DFT results

hybrid DFT (HSE06) gives interstitial O near the interface of amorphous SiO2 on amorphous InGaZnO4 (1.8 Å into the amorphous SiO2 from interface 1, bonded to 2 Si at charge +2, bonded to 2 Si at charge -2) (remark: one site in one model; a metastable level; includes a wider rearrangement of the stack; the defect moves or rebonds away from this site; not converged with the cell's size; this method missed its lab check) a transition level above valence band of amorphous InGaZnO4 (+1/0) of 0.78 eV, a transition level below conduction band of amorphous InGaZnO4 (+1/0) of 1.85 eV, a transition level above valence band of amorphous SiO2 (+1/0) of 1.28 eV and a transition level below conduction band of amorphous SiO2 (+1/0) of 6.19 eV.
r2SCAN+rVV10 predicts that the reaction Sn-O + HF → Sn-F + H-O of one molecule with one Sn-O bond in vitreous ZnSnO3 (for one 2.05 Å Sn–O bond chosen for its low-energy transition state, attacked Sn coordinated by 6 O, leaving O by 3 Sn, Sn–O–Sn angles 109° and 144° to that bond) (remark: a learned potential made the glass; the energy may include a settling of the glass) has a zero-point correction to the energy of the molecule beside the bond before it reacts (relative to the free gas and the empty glass) of 0.07 eV.